PBEsol + non-self-consistent spin-orbit coupling on rescaled r²SCAN geometries run on Pt2Si (I4/mmm), free-standing 0.63 nm diameter [100] nanowire, 8 atoms per repeat, as Pt5Si3, 300 K, current along the wire (remark: not checked against measurements; partly reconstructed from the ideal cut; very sensitive to the Fermi level) finished: ballistic Landauer conductance = 1.03 G₀, ballistic conductance per unit area = 0.257 ×10¹⁵ S/m², ballistic conductance per area normalized to the bulk value = 0.535, σ/σ_bulk (same constant τ) = 0.199
r²SCAN on rescaled PBEsol geometries run on cobalt aluminide (CoAl) (Pm-3m, no. 221), freestanding nanowire (growth direction [100], diameter 2.11 nm), 88 atoms per repeat, as Al44Co44, 300 K, current along the wire (remark: not checked against measurements; another spin state competes) finished: ballistic Landauer conductance at μ − EF = -0.2 eV = 22.9 G₀, ballistic Landauer conductance at μ − EF = -0.1 eV = 22.3 G₀, ballistic Landauer conductance at μ − EF = +0.1 eV = 23.2 G₀, ballistic Landauer conductance at μ − EF = +0.2 eV = 23.7 G₀
r2SCAN run on Mo3Si (Pm-3n), free-standing 0.78 nm diameter [100] nanowire, 16 atoms per repeat, as Mo12Si4, 300 K, current along the wire (remark: not checked against measurements; magnetic here, unlike the bulk, perhaps spuriously) finished: ballistic Landauer conductance at μ − EF = -0.2 eV = 6.77 G₀, ballistic Landauer conductance at μ − EF = -0.1 eV = 5.74 G₀, ballistic Landauer conductance at μ − EF = +0.1 eV = 5.41 G₀, ballistic Landauer conductance at μ − EF = +0.2 eV = 4.93 G₀
PBEsol + non-self-consistent spin-orbit coupling on rescaled r²SCAN geometries run on palladium monosilicide (PdSi) (Pnma, no. 62), freestanding nanowire (growth direction [010], diameter 0.57 nm), 6 atoms per repeat, as Pd3Si3, 300 K, current along the wire (remark: not checked against measurements; very sensitive to the Fermi level) finished: ballistic Landauer conductance at μ − EF = -0.2 eV = 2.64 G₀, ballistic Landauer conductance at μ − EF = -0.1 eV = 1.97 G₀, ballistic Landauer conductance at μ − EF = +0.1 eV = 2.74 G₀, ballistic Landauer conductance at μ − EF = +0.2 eV = 2.99 G₀
r2SCAN run on Ta2N (P-3m1), free-standing 0.65 nm diameter [0001] nanowire, 12 atoms per repeat, as Ta8N4, 300 K, current along the wire (remark: not checked against measurements; magnetic here, unlike the bulk, perhaps spuriously; another spin state competes; very sensitive to the Fermi level) finished: ballistic Landauer conductance = 0.706 G₀, ballistic conductance per unit area = 0.167 ×10¹⁵ S/m², ballistic conductance per area normalized to the bulk value = 0.181, σ/σ_bulk (same constant τ) = 0.0456, majority-spin fraction of the ballistic conductance = 99 %
r2SCAN run on Ni2Si (Pnma), free-standing 0.81 nm diameter [010] nanowire, 18 atoms per repeat, as Ni12Si6, 300 K, current along the wire (remark: not checked against measurements; partly reconstructed from the ideal cut) finished: ballistic Landauer conductance at μ − EF = -0.2 eV = 4.49 G₀, ballistic Landauer conductance at μ − EF = -0.1 eV = 4.26 G₀, ballistic Landauer conductance at μ − EF = +0.1 eV = 4.53 G₀, ballistic Landauer conductance at μ − EF = +0.2 eV = 4.09 G₀
RPBE on rescaled r²SCAN geometries run on Ru2Si (Pnma), free-standing 0.61 nm diameter [010] nanowire, 9 atoms per repeat, as Ru6Si3, 300 K, current along the wire (remark: not checked against measurements) finished: ballistic Landauer conductance at μ − EF = -0.2 eV = 2.87 G₀, ballistic Landauer conductance at μ − EF = -0.1 eV = 2.68 G₀, ballistic Landauer conductance at μ − EF = +0.1 eV = 2.66 G₀, ballistic Landauer conductance at μ − EF = +0.2 eV = 3.37 G₀
PBEsol on rescaled r²SCAN geometries run on Pt2Al3 (P-3m1), free-standing 0.62 nm diameter [0001] nanowire, 10 atoms per repeat, as Al6Pt4, 300 K, current along the wire (remark: not checked against measurements; gapped, so only thermal carriers conduct and the value is very unsure) finished: ballistic Landauer conductance = 0.117 G₀, ballistic conductance per unit area = 0.0295 ×10¹⁵ S/m², ballistic conductance per area normalized to the bulk value = 0.0895, σ/σ_bulk (same constant τ) = 0.0434
RPBE on rescaled r²SCAN geometries run on OsAl (Pm-3m, no. 221), freestanding nanowire (growth direction [110], diameter 0.57 nm), 8 atoms per repeat, as Al4Os4, 300 K, current along the wire (remark: not checked against measurements; partly reconstructed from the ideal cut; gapped, so only thermal carriers conduct and the value is very unsure) finished: ballistic Landauer conductance = 0.659 G₀, ballistic conductance per unit area = 0.196 ×10¹⁵ S/m², ballistic conductance per area normalized to the bulk value = 0.147, σ/σ_bulk (same constant τ) = 0.0597